Computed values

According to hybrid DFT (HSE06), C8H4F3N in P21/c has a calculated smallest direct band-gap energy Eg,dir of 4.77 eV and a calculated Eg^SOC of 4.77 eV.

According to DFT (r2SCAN), Sr₅LaMg₆ in Immm has a dip position in the reflection spectrum of 480 nm and a reflectance at the dip of 50 %.

According to DFT (r2SCAN), Mg₂Pt₃In₂ in R3̄m has a mean net atomic charge of Mg from Bader analysis of 1.59 e, a mean net atomic charge of Pt from Bader analysis of -1.56 e and a mean net atomic charge of In from Bader analysis of 0.74 e.

At the DFT (r2SCAN) level, CoPt in Cmcm shows a volume magnetization μ0M of 1.10 T and a spin polarization at the Fermi level of -58 %. Measurements on CoPt (L1_0, P4/mmm) find a saturation magnetisation of 0.99 T (298 K).

At the DFT (r2SCAN) level, the Mössbauer signal from 119Sn nuclei in ZnGa₂Sn₂ in P4/mbm shows a Sn isomer shift relative to CaSnO₃ or SnO₂ of 2.59 mm/s, a nuclear quadrupole splitting of Sn of 0.50 mm/s, an electric field gradient Vzz at Sn of -6.09 ×10²¹ V/m² and a quadrupole asymmetry parameter for tin of 0.01.

At the DFT (r2SCAN) level, CaYSe₂F in P4/nmm shows a formation energy per atom of -2.75 eV per atom.

At the DFT (r2SCAN) level, orthorhombic iron disilicide shows an average Bader volume of Fe of 12.0 Å3 and an average Bader volume of Si of 12.3 Å3.

According to r2SCAN+rVV10 shifted to the HSE06 gap, Sr₂MnHfSe₅ in Cmc2₁ has a refractive index along the a axis at 589 nm of 2.97, a real part of the refractive index for E ∥ b at 589 nm of 2.98 and a nc(589 nm) of 2.80.